DFT results

Calculations on H_i defect in amorphous In-Sn-Zn oxide, cation ratio In:Sn:Zn = 3:1:2 with DD-PBE0 (remark: a learned potential made the glass; not checked against measurements; some of its traps are shallow in r2SCAN, and may ionise in a larger cell) yield a standard deviation among sites of the energy of the hydroxyl form with two neighbouring trapped electrons minus that of the hydride form in the -1 charge state of 0.38 eV.

Calculations on H_i defect in amorphous In-Sn-Zn oxide, cation ratio In:Sn:Zn = 1:1:1 with DFT (r2SCAN) (remark: a learned potential made the glass; not checked against measurements; some of its traps are shallow in r2SCAN, and may ionise in a larger cell) yield a standard deviation among sites of the energy of the hydroxyl form with two neighbouring trapped electrons minus that of the hydride form in the -1 charge state of 0.68 eV.